Calculated properties

| Crystal | Case | Method | Remark | Result |
|---|---|---|---|---|
| one P atom on free-standing monolayer 1H-WSe2 with two Se vacancies, one in each face and as close as they can be | where it lands | r2SCAN+rVV10 | - | distance from the sheet's mid-plane 1.46 Å; Bader charge of P -0.63 e; magnetic moment in the PAW sphere of P 0.18 μB; shortest distance from the guest P to the sheet's W 2.34 Å; largest displacement of an atom of the sheet 0.27 Å; net spin moment 1 μB |
| single C atom interacting with a perfect free-standing monolayer of 1H-MoS₂ | at the transition state for passing through | r2SCAN+rVV10 | bonds of the sheet break open | distance from the sheet's mid-plane 1.56 Å; Bader charge of C -0.82 e; magnetic moment in the PAW sphere of C 0.24 μB; shortest distance from the guest C to the sheet's S 1.65 Å; shortest distance from the guest C to the sheet's Mo 2.06 Å; largest displacement of an atom of the sheet 0.66 Å |
| Sc single atom on defective free-standing 1H-MoTe₂ monolayer with one missing Mo atom | at its deepest site | r2SCAN+rVV10 | - | distance from the sheet's mid-plane 0.00 Å; Bader charge of Sc 1.55 e; Hirshfeld moment of Sc 0.15 μB; net spin moment 3 μB; shortest Sc-Te distance 2.84 Å |
| one Cl atom on free-standing monolayer h-BN with a tetravacancy centred on a missing N (the N and its three neighbours) whose 6 edge atoms are O | at a site away from the opening | r2SCAN+rVV10 | - | distance from the sheet's mid-plane 2.56 Å; lateral distance from the defect's centre 4.94 Å; shortest distance from the guest Cl to the sheet's N 2.54 Å |
| one Hf atom on free-standing monolayer 1H-MoTe2 with one Mo vacancy | where it lands | r2SCAN+rVV10 | this method missed its lab check | distance from the sheet's mid-plane 0.00 Å |
| one Mg atom on free-standing monolayer 1T-HfSe2 with two Se vacancies, one in each face and as close as they can be | where it lands | r2SCAN+rVV10 | this method missed its lab check | distance from the sheet's mid-plane 1.92 Å |
| one S atom on free-standing monolayer 1H-MoS2 with two S vacancies, one in each face and as close as they can be | where it lands | r2SCAN+rVV10 | - | distance from the sheet's mid-plane 1.62 Å; Bader charge of S -0.67 e; magnetic moment in the PAW sphere of S 0.00 μB; shortest distance from the guest S to the sheet's Mo 2.37 Å; largest displacement of an atom of the sheet 0.16 Å; net spin moment 0.00 μB |
| isolated Sr atom on substrate-free 1T-ZrS₂ single layer with a cross-layer S vacancy pair on nearest-neighbour top and bottom sites | at the transition state for passing through | r2SCAN+rVV10 | - | distance from the sheet's mid-plane 0.37 Å; Bader charge of Sr 1.53 e; Hirshfeld moment of Sr 0.03 μB; net spin moment 2 μB; shortest Sr-S distance 2.78 Å; shortest Sr-Zr distance 3.55 Å |
| lone silver (Ag) atom on free-standing pristine monolayer 1H-WSe₂, lattice stretched 4% in both in-plane directions | at the transition state for passing through | r2SCAN+rVV10 | - | distance from the sheet's mid-plane 2.32 Å; Bader charge of Ag 0.28 e; Hirshfeld moment of Ag 0.00 μB; net spin moment 1 μB; shortest Ag-Se distance 2.44 Å; shortest Ag-W distance 2.79 Å |
| Sb single atom on defective free-standing 1H-MoTe₂ monolayer with one missing Mo atom | where it lands | r2SCAN+rVV10 | this method missed its lab check | distance from the sheet's mid-plane 2.88 Å |
| free-standing graphene with a divacancy and a single Se atom | where it lands | r2SCAN+rVV10 | bonds of the sheet break open | distance from the sheet's mid-plane 0.48 Å; Bader charge of Se 0.85 e; magnetic moment in the PAW sphere of Se 0.00 μB; shortest distance from the guest Se to the sheet's C 1.96 Å; largest displacement of an atom of the sheet 0.52 Å; net spin moment 0.00 μB |
| single Ca atom on freestanding 1H-MoSe₂ monolayer with two adjacent Se column vacancies (four Se atoms missing) | where it lands | r2SCAN+rVV10 | this method missed its lab check | distance from the sheet's mid-plane 2.69 Å |
| single Sr atom on free-standing graphene with a six-atom vacancy (one ring removed) whose 6 edge atoms are each terminated by one F | where it lands | r2SCAN+rVV10 | this method missed its lab check | distance from the sheet's mid-plane 1.36 Å |
| one Ga atom on free-standing monolayer 1H-WSe2 with two neighbouring empty Se columns | where it lands | r2SCAN+rVV10 | this method missed its lab check | distance from the sheet's mid-plane 2.66 Å |
| single F atom on freestanding graphene with a pore formed by removing one C₆ ring and replacing the 6 edge atoms with N | at the transition state for passing through | r2SCAN+rVV10 | - | distance from the sheet's mid-plane 2.18 Å; Bader charge of F -0.40 e; magnetic moment in the PAW sphere of F 0.50 μB; shortest distance from the guest F to the sheet's N 2.21 Å; shortest distance from the guest F to the sheet's C 2.37 Å; largest displacement of an atom of the sheet 0.02 Å |
| one C atom on free-standing monolayer 1H-WSe2 with two Se vacancies, one in each face and as close as they can be | where it lands | r2SCAN+rVV10 | - | distance from the sheet's mid-plane 0.62 Å; Bader charge of C -1.31 e; magnetic moment in the PAW sphere of C 0.00 μB; shortest distance from the guest C to the sheet's W 1.97 Å; largest displacement of an atom of the sheet 0.26 Å; net spin moment 0.00 μB |
| Mg/1H-MoTe₂ free-standing monolayer with one Te2 double vacancy, both Te atoms of a column removed (one Mg atom) | where it lands | r2SCAN+rVV10 | this method missed its lab check | distance from the sheet's mid-plane 2.15 Å |
| one In atom on free-standing pristine monolayer h-BN, at 2% biaxial tension | where it lands | r2SCAN+rVV10 | this method missed its lab check | distance from the sheet's mid-plane 2.96 Å |